Calculated properties

Task: estimate the DFT-LDA result for a sheet of NiO8ICl (R3) (1 layer) (remark: doubtful).
Answer: VBM depth below vacuum 7.92 eV

Task: estimate the GGA-PBE result for the neutral $\mathrm{V_{Zn}}$ defect in HfO$_4$Zn$_2$ (Fd$\bar{3}$m) (28-atom cell).
Answer: average outward relaxation of the first-neighbor shell around the defect 0.201 Å and largest displacement magnitude among host-lattice atoms 0.295 Å

Q: What does PET-MAD-S 1.6 (machine-learned potential) give for SSeSn(110) (Imma) (5.4 Å film)?
A: The surface energy per unit area is 0.33 J/m².

Task: estimate the GGA-PBE result for BiLi$_2$NbO$_6$ (R3).
Answer: harmonic average of the effective mass of holes over crystal directions 2.191 m_0, G$_H$ 19.52 GPa, polycrystalline Young's modulus (Hill) 53.06 GPa, maximum phonon frequency at Γ (simulation cell) 701.0 cm⁻¹, Poisson's ratio (Voigt–Reuss–Hill average) 0.359 and longitudinal wave velocity of the polycrystalline aggregate 4.003 km/s

Task: estimate the SCAN result for the $\mathrm{Ge_{N}}$ defect in willemite-II trisilicon tetranitride (1 in 16) (remark: doubtful: it includes the strain energy of another functional's geometry).
Answer: energy of substitution 7.67 eV

Q: What does r²SCAN give for the neutral $\mathrm{V_{Pt}}$ defect in Pt$_2$Th (Fd$\bar{3}$m) (24-atom cell)?
A: The DOS within ~0.4 eV of E$_F$ is 0.752 states/eV per atom.

Task: estimate the GGA-PBEsol result for ORbTl(100) (P4/nmm) (5.1 Å film).
Answer: mean distance to the closest neighbouring atom 2.286 Å, slab thickness between the outermost nuclei 2.817 Å and shortest interatomic contact 2.055 Å

Task: estimate the GGA-PBEsol result for a slab cut parallel to the (0001) plane of silicon(IV) oxide (about 13 Å thick, with Se for the outermost O).
Answer: calculated direct gap E$_g$,dir 2.423 eV

Q: What does GGA-PBEsol give for a slab cut parallel to the (001) plane of indium metal (about 14 Å thick, with Au for the outermost In)?
A: The DOS within ~0.2 eV of E$_F$ is 0.353 states/eV per atom.

Q: What does GGA-PBEsol give for thallium bismuth disulfide (R$\bar{3}$m)?
A: The lattice parameter along the a axis is 4.083 Å, the lattice parameter c is 21.64 Å, the calculated density is 7.614 g/cm3, the mean distance to the closest neighbouring atom is 2.902 Å and the shortest interatomic contact is 2.830 Å.
Measurements on it find a = 4.15 Å (rhombohedral, hexagonal axes).

Task: estimate the MACE-MPA-0 (machine-learned potential) result for diniobium pentoxide(010) (Pmmn) (6.4 Å film).
Answer: surface energy per unit area 0.70 J/m²

Task: estimate the HSE result for a sheet of Hf2TiS6 (C2/m) (2 layers).
Answer: electron affinity 5.30 eV